DFT results

Formula	System	Functional	Remark	Energy of the transition state less that on the clean surface, both relative to the gas [eV]
reaction Ru(Me-amd)2(CO)2* → Ru(Me-amd)(CO)2* + Me-amd* on Ru(10-15) precovered with 1.8 Me-amd per nm²	1.69 nm² cell, Me-amd: N,N'-dimethylacetamidinate	r2SCAN+rVV10//rev-vdW-DF2	the same calculation in rev-vdW-DF2 missed its lab check on clean surfaces' barriers; the barrier may be far too high, as the path may not begin at the reactant's lowest pose; it binds differently on the clean surface	2.02
reaction Rh(EtCp)(chd)* + O* → Rh(cyclo[C(CHCH3)CHCHCHCH])(chd)* + OH* on Rh(211) precovered with 7.9 O per nm²	1.78 nm² cell, chd: 1,3-cyclohexadiene	optB88-vdW//rev-vdW-DF2	the same calculation in rev-vdW-DF2 missed its lab check on clean surfaces' barriers; the layer rearranges into a higher form than its reference, and a lower one may exist; the clean surface's cell may differ in width; it binds differently on the clean surface	1.68
bond scission HCHO* → CH$_2$* + O* on Mo(110) bearing 1.1 coadsorbed toluene per nm²	cell cross-section 1.75 nm^2	r2SCAN+rVV10//rev-vdW-DF2	the same calculation in rev-vdW-DF2 missed its lab check on clean surfaces' barriers; the clean surface's cell may differ in width	-0.02
CH$_3$OH* dissociation to CH$_3$* + OH* on Ir(111) with 1.9 acac/nm² preadsorbed	1.61 nm² cell, acac: acetylacetonate	RPBE//rev-vdW-DF2	the barrier may be too high, as the path starts above the reactants' lowest state; only an estimate, as no saddle converged; the clean surface's cell may differ in width	0.02